compound	system	theory	remark	result
V_O + N near the interface of a-Al$_{2}$O$_{3}$ on a-InGaZnO$_{4}$	0.7 Å into the amorphous InGaZnO4 from interface 2	HSE	one site in one model; the passivant doesn't stay bonded at the defect; this method missed its lab check	isotropic N-14 hyperfine coupling of the atom with the most spin (charge state +4) 38.3 MHz
zero-bias junction of FE Hf$_{0.5}$Zr$_{0.5}$O$_{2}$(001) (Pca2_1) with O-terminated RuO$_{2}$(100) on both sides	8 cation planes thick, ordered alloy, rutile RuO2 strained to fit the film, abrupt single-domain model, polarization counted from cubic fluorite, with 1/2 O removed and 1/2 F added for each outermost cation at its top interface, at the bottom electrode	r2SCAN+rVV10	this method missed its lab check; an electrode reconstructed; sensitive to spin; includes any change in the interface's bonding	change in the electron barrier on polarization switching (pointing away from the electrode minus toward it) 1.60 eV; effective screening length 0.193 Å
hafnium volume diffusion in crystalline fcc rhodium	-	r²SCAN	this method missed its lab check	migration barrier of the pair of substitutional Hf and a vacancy on Rh sites 1.88 eV
freestanding ZrO$_{2}$ membrane with (011) faces and 8 cation layers, derived from the polar oIII polymorph (Pca2_1)	polar axis c, bare	r2SCAN+rVV10	not checked against measurements; it may have no barrier to the lower form; only metastable	mean bond length of O bound to 2 cations (at the polarization's positive face) 2.01 Å; mean Bader charge of O bound to 2 cations (at the polarization's positive face) -1.28 e; mean bond length of O bound to 3 cations (at the polarization's positive face) 2.15 Å; mean Bader charge of O bound to 3 cations (at the polarization's positive face) -1.33 e
a-HfO$_{2}$-coated a-Al$_{2}$O$_{3}$	O atom (bonded to 3 Al at 1.76 to 1.95 Å; 3.8 Å from the defect's centre; 5.6 Å into the amorphous Al2O3 from the interface) at interstitial H (charge +1; 4.9 Å into the amorphous Al2O3 from the interface) in a stack	PBEsol ΔSCF on HSE06 geometries	atoms' shifts narrowly missed their lab check; one small model of the interface	core-level O 1s binding-energy shift (relative to the same atom without the defect) 1.41 eV; initial-state part of the O 1s shift (relative to the same atom without the defect) 1.36 eV; final-state (screening) part of the O 1s shift (relative to the same atom without the defect) 0.05 eV
thermal ALD of NiSi on Ni/Si-terminated NiSi(010) (axes b < a < c) from NiCl2, then Si3H8	doses: 10 Pa for 2 s then 100 Pa for 10 s, with 5 s purges	a mean-field microkinetic model on r2SCAN+rVV10//rev-vdW-DF2 (worse than guessing on published processes)	this model missed its lab check; growth may be false or begin too cold, as the functionals may put it too far downhill; growth from the precursor alone may be false; some by-products' volatility is assumed; saturation is unsure, as dense layers rebuild the surface; unlimited, CVD-like growth from an endless supply of gas, off the film's composition; the amount may depend on the film's assumed reach	net Ni growth per cycle (400 °C) 38 atoms/nm²; net Si growth per cycle (400 °C) 75 atoms/nm²
amorphous InGaO_x (In/Ga = 1/1)	O atom (bonded to 2 In and 1 Ga; 2.52 Å from the defect) at an O vacancy holding two H (charge +2; as one H on metal and a hydroxyl; the missing O was bonded to 3 In and 1 Ga; nearest metals In at 2.0 Å, In at 2.2 Å, Ga at 2.4 Å, In at 2.8 Å and In at 3.8 Å)	r²SCAN	such values missed their lab check; a learned potential made the glass	quadrupole coupling C_Q of ¹⁷O 3.59 MHz; field-gradient asymmetry η 0.54
gaseous AlMe2Br	name: bromodimethylaluminium	binary-encounter-Bethe (BEB) theory on Hartree-Fock orbitals with an ωB97M-V threshold	this method missed its lab check	peak total electron-impact ionization cross section 12.9 Å²
zinc oxide (ZnO)	substitutional palladium on the zinc site (Pd$_{\mathrm{Zn}}$), charge +1, spin 3/2, about C3v symmetry, nucleus: O with 3 Zn at 2.01 to 2.02 Å and 1 Pd at 2.03 Å, 2.03 Å from the atom with the most spin, mean of 3 alike	HSE	-	principal ¹⁷O hyperfine value (smallest in size) -9.84 MHz; principal ¹⁷O hyperfine value (middle in size) -12.2 MHz; principal ¹⁷O hyperfine value (largest in size) -45.7 MHz; core-polarization part of the isotropic ¹⁷O hyperfine coupling 14.3 MHz
hexagonal La$_{2}$O$_{3}$	fluorine-germanium pair (F$_{\mathrm{O}}$–Ge$_{\mathrm{La}}$), charge -1, spin 1/2, on the O site with 4 La at a mean 2.39 Å, about C1 symmetry, nucleus: O with 3 La at 2.25 to 2.34 Å, 2.65 Å from the atom with the most spin	r2SCAN on HSE06 geometries	this charge is never the stable one; in a test radical the isotropic part was over 25% off the all-electron value	isotropic ¹⁷O hyperfine coupling a -11.3 MHz; axial ¹⁷O hyperfine coupling b (A∥ = a + 2b) -6.35 MHz
amorphous HfO$_{2}$ surface with 6.7 OH nm⁻²	etch step *Hf + *OH + HCl(g) → *Hf-Cl + H2O(g) (HCl turning OH into H2O), 1.19 nm² cell	transition-state theory on HSE06-D3(BJ)//r2SCAN+rVV10	not checked against measurements; a barrierless path may exist; a higher saddle may lie on the way; a lower path may exist; one patch of a glass that a learned potential made; the products lie above the transition state; the saddle covers only a later part of the step	log10 of the rate of crossing the barrier in s⁻¹ (from the gas at 1 Torr, per free site, 600 °C) 4.5; log10 of the rate constant of crossing the barrier in s⁻¹ (from the start of the path, 25 °C) 11.2; log10 of the rate constant of crossing the barrier in s⁻¹ (from the start of the path, 250 °C) 11.6; log10 of the rate constant of crossing the barrier in s⁻¹ (from the start of the path, 600 °C) 11.8
MoSSe bilayer sliding from AbA BcB to AbA CaC stacking, lower layer S-Mo-Se and upper layer Se-Mo-S from the bottom	at +2% biaxial strain, sites lettered from the bottom, anions in capitals	DFT-LDA	not checked against measurements	2D elastic constant C11 of one layer 116.5 N/m; 2D elastic constant C12 of one layer 26.4 N/m